DFT results

1. Hf$_2$Zr$_2$Pt$_3$Au (space group I4mm): PBEsol ΔE$_f$ -0.78 eV atom⁻¹
2. TaGaOCl4 (space group C2, monoclinic), 2D form, 3-layer stack: r2SCAN+rVV10 electron effective mass m* 0.76 m0
3. Sn$_5$Ge$_7$Si$_4$ (space group P3m1), indium-on-tin substitution (next to 4 Ge), 1/15 substitution: PBEsol theoretical E$_{LUMO}$ − E$_{HOMO}$ 0.000 eV
4. SrGaAlSe4(100) surface (space group P4/nbm, tetragonal), d_slab = 3.8 Å: r2SCAN surface energy γ 0.28 J m⁻²